CaO (P63/mmc), (0001) surface, 9.5 Å film by HISS -> IP 5.78 eV
Cd4MgSe2Te3 (R3m, No. 160), (11-20) face, thickness t = 4.5 Å by HSE03 -> IP 6.05 eV
CoMg2Br6 (P-31m, No. 162), atomically thin sheet, 1-layer by r2SCAN+rVV10 -> IP 6.92 eV
ordered In0.5Al0.5Se (P-1, No. 2), (100) face, thickness t = 14.8 Å by DFT (PBEsol) -> IP 4.91 eV
CsNa2Bi (P-3m1), (10-11) surface, 8.9 Å film by r2SCAN+SOC -> IP 2.53 eV
InSiS3 (P-31m, No. 162), atomically thin sheet, 3 layers thick by r2SCAN+D3(BJ) -> IP 6.44 eV
vanadium oxydibromide (Immm, No. 71), atomically thin sheet, 3 layers thick by r2SCAN+D3(BJ) -> IP 6.60 eV
ThFr2I6 (P-3m1, No. 164), (10-10) face, thickness t = 21.8 Å by DFT (PBEsol) -> IP 5.52 eV
FeLiSi2O6 pyroxene (C2/c, No. 15), (001) face, thickness t = 9.9 Å by DFT (r2SCAN) (remark: not the ground state) -> IP 6.46 eV
Ca2PN3 (Cmce, No. 64), (001) face, thickness t = 11.2 Å by HISS -> IP 5.11 eV
AlGaS2Se (Cm, No. 8), (010) face, thickness t = 11.2 Å by r2SCAN+rVV10 -> IP 6.31 eV
WSTe, V_S (q = 0) in a sheet, cell size N_atoms = 36 by HISS -> IP 5.42 eV